Calculated properties

the aqueous cleavage of the Si-Si bond of Si(NH2)3-SiH3 (a cluster model of silicon-rich nitride) by OH⁻, 3 further explicit waters, etchant at 1 mol/L, associative path
functional: ωB97M-V/SMD//B3LYP-D4
remark: this method missed its lab check; the change with temperature is unreliable
Gibbs energy barrier at 80 °C (largest rise from the reactants or any minimum reached first): 69.7 kJ/mol
log10 of the Eyring rate per bond in s⁻¹ (80 °C, 1 mol/L of etchant): 2.6

cubic HfN (Fm-3m), freestanding 2.93 nm (100) film, conduction along [011] at 300 K, 13 atomic planes thick
functional: r2SCAN meta-GGA
remark: not checked against measurements
ballistic conductance per width: 38.3 G₀/nm
ballistic conductance per cross-sectional area: 1.01 ×10¹⁵ S/m²
ratio to the bulk's ballistic conductance per area: 0.877
ratio to the bulk's conductivity (at the same constant relaxation time): 0.786

a bilayer of boron phosphide on MoSSe (S-Mo-Se from the bottom) in AbA Bc stacking, sites lettered from the bottom, anions in capitals, strained to a common lattice
functional: DFT-LDA
remark: not checked against measurements
interlayer spacing between the facing atomic planes: 3.244 Å
electrostatic potential step (vacuum above minus below): 850.5 mV
interlayer shear mode of rigid layers: 32.5 cm-1
interlayer breathing mode of rigid layers: 59.3 cm-1

TiN(001)–amorphous Al₂O₃–TiN(001) junction, Al atom (bonded to 5 O at 1.82 to 2.11 Å and 1 N at 2.00 Å; bonded to the added O; 2.0 Å into the amorphous Al2O3 from the electrode's outer plane) at interstitial O (1.9 Å into the amorphous Al2O3 from the electrode's outer plane) in a stack
functional: r²SCAN ΔSCF
remark: atoms' shifts narrowly missed their lab check; one small model of the interface; the stack has a lower, rebuilt form; includes a wider rearrangement of the stack; the shift's zero is unsure by a few tenths of an eV; the frozen core made Al's shifts 12% off in test molecules
core-level Al 2p binding-energy shift (relative to the mean line 3 to 5.5 Å from the metal in the amorphous Al2O3 without the defect): -0.77 eV

CCHCHCC adsorbed on Si-terminated Mo5Si3(110)
functional: optB88-vdW//rev-vdW-DF2
remark: the same calculation in rev-vdW-DF2 missed its lab check
formation energy (against CH4(g) and H2(g)): 6.66 eV

α-quartz SiO2 (P3221), Ga on Si's site next to interstitial Cu, charge +1, spin 1/2, about C1 symmetry, nucleus: Si with 4 O at 1.59 to 1.64 Å, 2.82 Å from the atom with the most spin
functional: DD-PBE0 on HSE06 geometries
net spin on the atom (in its Voronoi cell): 0.001 electrons

reaction SiFN(CH3)2* → N(CH3)2* + SiF* on C54-TiSi2(131)
functional: non-spin-polarized r²SCAN+rVV10//rev-vdW-DF2
remark: the same calculation in rev-vdW-DF2 missed its lab check; these minima needn't be the lowest
forward barrier from the local minimum just before the transition state: 0.407 eV
reverse barrier from the local minimum just after the transition state: 0.037 eV

bare monoclinic HfO2(-111), band of the symmetric Hf-O stretch of O bonded to two Hf (one mode per cell) at the reacting site after the step HfCl3* → HfCl2* + Cl* (earlier: HfCl4 dissociates at its bond to Cl), 1.3 nm² cell
functional: GGA-PBEsol
remark: not checked against measurements; the product may have lower forms
infrared intensity (per cell, field normal to the surface): 12 km/mol

orthorhombic Ni₂Si (Pnma), P on Si's site near Si on Ni's site, replacing one 4c Ni atom whose nearest neighbor is Si at 2.29 Å
functional: PBEsol + defect scattering theory
remark: not checked against measurements; another form has nearly the same energy
residual resistivity in the dilute limit (averaged over directions): 25.5 μΩ cm per at.%

bare Al(111), C atom (bonded to 3 H and C; one of 2 alike) of intact adsorbed AlMe2(OiPr), coverage 0.91 per nm²
functional: r²SCAN ΔSCF on r²SCAN+rVV10 geometries
remark: its lab check passed, but had no case like this; the hole is probably overscreened in this small cell
core-level C 1s binding energy (from the Fermi level, calibrated to one measured line): 285.33 eV

rutile GeO₂ (P4₂/mnm), substitutional Os on the Ge site (Os_Ge), total magnetic moment 2 μB for q = 0 and 1 μB for q = -1
functional: HISS
remark: such values missed their lab check
emission width at 0 K (hole capture at charge -1): 0.61 eV

tetragonal Ti₂N (P4₂/mnm), cleavage along the (101) plane, anti-rutile-type structure, cut between atomic planes 1.05 Å apart, with Ti outermost on both sides
functional: r2SCAN meta-GGA
density of broken bonds: 14.0 per nm²
longitudinal elastic stiffness along the plane's normal: 433 GPa

short-circuited W(110)/ZrO₂(001)/W(110) capacitor with a polar Pca2_1 film, 8 cation planes thick, bcc W strained to fit the film, abrupt single-domain model, polarization counted from cubic fluorite, with 1/2 O added for each outermost cation at its top interface, at the bottom electrode
functional: r²SCAN+rVV10
remark: this method missed its lab check; includes any change in the interface's bonding
change in the electron barrier on polarization switching (pointing away from the electrode minus toward it): -0.39 eV
effective screening length: -0.031 Å

product complex in the Ti(CH₃)Cl₂ + CH₃Cl abstraction channel of the gas-phase Ti(CH₃)Cl₃ + CH₃ reaction, S = 1/2
functional: PBE0-D3(BJ)//ωB97X-D3(BJ)
remark: not checked against measurements
enthalpy at 298 K relative to the separated reactants: 0.0 kJ/mol

ZnEt2 adsorbed on AlN(0001), with three F for every four top Al atoms, coverage 1.00 per nm², intact
functional: ωB97M-V//r²SCAN+rVV10
remark: not checked against measurements; the slab has an unscreened polarization field; at best metastable, as a reacted form is lower in r2SCAN+rVV10; a bond of the surface opens
adsorption energy (negative if bound): -2.30 eV

W replacing Si at the coincidence heterointerface of the tetragonal polymorph of WSi₂, (110) face, and the Ta-terminated (0001) face of WC-prototype TaN, replacing the most compressed Si, coverage one antisite atom per 0.71 nm², 4:9 matching of surface cells, rotation 0.2°, TaN strain 3.1% and 2.3%
functional: r2SCAN meta-GGA
remark: not checked against measurements; an idealized interface, with no sites tried inside the TaN
segregation energy from a substitutional site in bulk WSi2 (negative if bound): -0.27 eV

monoclinic ZrO2 (P21/c), N on O's site next to Y on Zr's site, charge -1, spin 1/2, on the O site with 4 Zr at a mean 2.21 Å, about C1 symmetry, nucleus: O with 4 Zr at 2.14 to 2.34 Å, 2.62 Å from the atom with the most spin
functional: PBEsol on HSE06 geometries
remark: this charge is never the stable one
isotropic ¹⁷O hyperfine coupling a: -11.4 MHz
axial ¹⁷O hyperfine coupling b (A∥ = a + 2b): -7.08 MHz
quadrupole coupling eQVzz/h of ¹⁷O: -0.80 MHz
net spin on the atom (in its Voronoi cell): 0.044 electrons

a parallel bilayer of CdI2-type ZnBr2 on ZrSe2 midway between AbC AbC and AbC BcA stacking, sites lettered from the bottom, anions in capitals, strained to a common lattice
functional: r²SCAN+rVV10
remark: not checked against measurements
energy relative to AbC AbC stacking: 17.24 meV per unit cell
interlayer spacing between the facing atomic planes: 3.322 Å
electrostatic potential step (vacuum above minus below): 89.2 mV

amorphous 1:1:2 indium-gallium-zinc oxide, Zn atom (bonded to 3 O; to 4 O without the defect; 2.18 Å from the defect) at an O vacancy holding one H (charge -1; as H on metal; the missing O was bonded to 1 In, 1 Ga and 2 Zn; nearest metals In at 1.7 Å, Zn at 2.1 Å, Zn at 2.2 Å, Ga at 2.6 Å and Ga at 3.5 Å)
functional: r2SCAN meta-GGA
remark: such values missed their lab check; a learned potential made the glass; metals trap two of the electrons, and in HSE06 such forms are almost never as stable as charge +1; the sign means little, as η is near 1
quadrupole coupling C_Q of ⁶⁷Zn: 16.7 MHz
field-gradient asymmetry η: 0.96

HCOOH* → HCO* + OH* on molybdenum(110) with a preadsorbed acac layer of 2.3 acac per nm², 1.75 nm² cell, acac: acetylacetonate
functional: harmonic transition-state theory on RPBE//rev-vdW-DF2
remark: the layer has a lower arrangement that the search missed; any barrier to entering the layer is left out
log10 of the reaction probability per collision from the gas (300 °C, if the layer doesn't block it): -12.0

Y interstitial in a-TiSi, atom relaxed after insertion at the largest voids, unweighted mean over sites
functional: r2SCAN meta-GGA
remark: not checked against measurements; a learned potential made the glass
solution energy (against bulk Y): 0.03 eV

wurtzite GaN (P63mc), Cd on Ga's site next to interstitial F, charge -1, spin 1/2, about C1 symmetry, nucleus: Ga with 4 N at 1.96 to 2.02 Å and 1 F at 1.99 Å, 2.02 Å from the atom with the most spin
functional: HSE06 hybrid DFT
remark: the isotropic part lacks core polarization
isotropic ⁶⁹Ga hyperfine coupling a: -62.0 MHz
axial ⁶⁹Ga hyperfine coupling b (A∥ = a + 2b): -1.51 MHz

gaseous ZrCl3(NiPr2)⁺, doublet, cation of: trichloro(diisopropylamido)zirconium
functional: ωB97X-D3(BJ)
zero-point energy: 5.423 eV

Si(110) surface with all other surface sites capped by H, reaction SiH3CH3(g) → SiH2CH3* + H* (dissociative adsorption) at two top atoms that face each other across a trough (bare Si and bare Si), slab model with a 1.25 nm² lateral cell
functional: rev-vdW-DF2//r²SCAN+rVV10
remark: not checked against measurements
adsorption energy before reaction (negative if bound): -0.41 eV
reaction energy (from the separated reactants to the product): -2.39 eV

Ru at the Σ9 (111)/(-1-15)[1-10] asymmetric tilt grain boundary in fcc Cu, substituting for Cu, 3.01 solute atoms per nm²
functional: r2SCAN meta-GGA
remark: a lower structure may exist
shortest Ru-Ru distance: 2.53 Å
shortest Ru-Cu distance: 2.62 Å
Bader charge of the Ru solute: -0.14 e
expansion normal to the boundary, relative to the clean one: 0.08 Å

association complex formed by TiH₂Cl₂ and AlH₃ in the gas phase before they exchange ligands to yield TiH₃Cl and AlH₂Cl, singlet spin state
functional: ωB97M-V//ωB97X-D3(BJ)
remark: not checked against measurements
enthalpy at 298 K relative to the separated reactants: -147.1 kJ/mol

HCl adsorbed on Si-terminated MnP-type RhSi(011) (axes b < a < c) precovered with 8.8 Cl per nm², 1.58 nm² cell
functional: r²SCAN+rVV10//rev-vdW-DF2
remark: the same calculation in rev-vdW-DF2 missed its lab check on clean surfaces; it binds differently on the clean surface
change in adsorption energy from the clean surface (positive if weaker): 0.08 eV

fluorinated α-Al2O3(0001), with 15.3 bridging F per nm², then modified (O replaced by 2 F: 1.5 per nm²), recoil ejection of AlF2 from the surface, kick along the outward normal to the group AlF2 as a whole, which has 3 Al-F bonds to the surface and whose Al lies 1.10 Å below the highest atom, 1.37 nm² cell at 0 K, one trajectory after a recoil of 11.42 eV
functional: r²SCAN molecular dynamics
gain in potential energy (at 94.11 fs): 8.62 eV

amorphous Ga-Zn oxide (Ga:Zn = 5:1), Ga atom (bonded to 4 O; 2.82 Å from the defect) at an O vacancy with one H 2.9 Å away (charge -1; as H on metal; the missing O was bonded to 3 Ga; the metals nearest to the vacant site are Ga at 1.5 Å, Ga at 1.6 Å, Ga at 2.1 Å, Ga at 3.1 Å and Ga at 3.5 Å)
functional: r2SCAN meta-GGA
remark: not checked against measurements; a learned potential made the glass; metals trap two of the electrons; without the cell's charged background, about 0.2 eV higher per unit of positive charge; with the core hole its sign may differ
initial-state Ga 1s binding-energy shift (relative to its element's mean in the defect-free film): 0.20 eV
initial-state Ga 1s binding-energy shift (relative to the same atom without the defect): -0.21 eV

anatase-type TiO₂ with a clean exposed (101) plane, ordered monolayer of the alcohol C10H5F17O (R-OH → RO* + H*, R = 1H,1H,2H,2H-perfluorodecyl, H* on a surface anion), 3.45 molecules/nm², 2 per cell
functional: BEEF-vdW on rev-vdW-DF2 geometries
remark: not checked against measurements; protons moved, so the layer isn't quite the equation's product
reaction energy per molecule (from the uncoated surface and the gas, negative if favourable): -1.64 eV

loss of CF₃ from Mn(CF₃)(CO)₅ to give Mn(CO)₅ in the gas phase
functional: r²SCAN-D4//ωB97X-D3(BJ)
remark: not checked against measurements
bond dissociation energy at 0 K: 2.22 eV

hafnon (HfSiO₄), B–P defect pair (B_Si–P_Si), charge -1, spin 1/2, about C1 symmetry, nucleus: Hf with 8 O at 2.11 to 2.27 Å, 3.48 Å from the atom with the most spin
functional: HSE06 hybrid DFT
remark: this charge is never the stable one; the isotropic part lacks core polarization
isotropic ¹⁷⁷Hf hyperfine coupling a: -6.80 MHz
axial ¹⁷⁷Hf hyperfine coupling b (A∥ = a + 2b): 0.32 MHz